Calculations on Ta4CrMn3 in P4/mmm with r2SCAN yield an elastic constant C11 of 468 GPa, an elastic constant C12 of 137 GPa, an elastic constant C13 of 127 GPa, an elastic constant C33 of 440 GPa, an elastic constant C44 of 96.6 GPa and an elastic constant C66 of 96.6 GPa.
With r2SCAN, we obtain for Mn2Ni3Ge in R-3m a Mn 3d PDOS at E_F (states/eV/Mn atom) of 0.42, a Ni 3d PDOS at E_F (states/eV/Ni atom) of 0.61, a Ge 4s PDOS at E_F (states/eV/Ge atom) of 0.032 and a Ge 4p PDOS at E_F (states/eV/Ge atom) of 0.34.
With r2SCAN, we obtain for orthorhombic Pd₆Cu₂Al in Fmmm, no. 69 an ε″ (interband, 0.5 eV) of 36, an ε″ (interband, 0.75 eV) of 30, an ε″ (interband, 1 eV) of 29, an ε″ (interband, 1.25 eV) of 27, an ε″ (interband, 1.5 eV) of 24 and an ε″ (interband, 2 eV) of 16.
With r2SCAN, we obtain for Rh2PtB2 in Cc an ε″ (interband, 0.5 eV) of 99, an ε″ (interband, 0.75 eV) of 37, an ε″ (interband, 1 eV) of 28, an ε″ (interband, 1.25 eV) of 23, an ε″ (interband, 1.5 eV) of 23 and an ε″ (interband, 2 eV) of 15.